At the PET-OMat-S (machine-learned potential) level, tetragonal Ru$_4$FeIr$_4$ intermetallic (I4/mmm, tetragonal) shows a bulk modulus of 207 GPa.